{"formula": "WNb₅CN₅", "sg": "Cm, #8", "case": "neutral N vacancy (V(N)) (site 3 of 5), supercell of 36 atoms", "xc": "r²SCAN", "average outward displacement of the defect's nearest neighbors [Å]": 0.011, "largest host-atom relaxation distance [Å]": 0.048}
{"formula": "YTiGe", "sg": "I4/mmm", "case": "(100) surface, 8.0 Å film", "xc": "LDA", "electronic density of states near the Fermi level (within about 0.2 eV) [states/eV per atom]": 1.606, "maximum atom-resolved spin moment [Bohr magnetons]": 0.000}